cubic Sr4GeBr4 (P-43m, no. 215), using the Ca4GeBr4 cell parameters; DFT-PBE; calculated smallest direct gap: 0.318 eV
K2TaNbO6 (Amm2); PBE0@PBE; calculated smallest direct gap: 4.731 eV
trigonal ordered AlSe0.625S0.375 (P3m1, no. 156), using the Ga8Se5S3 cell parameters; HSE06@PBE; calculated smallest direct gap: 2.904 eV
monoclinic TiWO5 (Pm, no. 6), P = 5 GPa; DFT-PBE; calculated smallest direct gap: 1.486 eV
tetragonal ordered Hf0.5Zr0.25Ti0.25O2 (I-4, no. 82); PBE0; calculated smallest direct gap: 5.949 eV
trigonal Sn3SiGe5C9 (P31m, no. 157), ε_biax = -1% in the (0001) plane; PBEsol+D3(BJ); calculated smallest direct gap: 1.806 eV
RbTcO4 (I41/a), at 3 GPa; DFT-HSE06; calculated smallest direct gap: 4.843 eV
trigonal InSc2N3 (P-3m1, no. 164); DFT-PBE; calculated smallest direct gap: 2.132 eV